DFT results

[r2SCAN+rVV10] monolayer PdSe2 on In(001) (remark: the sheet didn't stay whole): unrelaxed work of adhesion = 0.696 J m-2, monolayer–substrate separation = 2.59 Å, contact work function = 4.05 eV, vacuum level shift on adding the 2D layer = 0.519 eV
[r2SCAN+rVV10 with HSE06 band edges] PdTe2(0001)/MgBe2N2(10-11) contact (remark: this method failed a lab check: a barrier's change between two metals on one substrate): n-type barrier height = 4.75 eV, p-type barrier height = 0.681 eV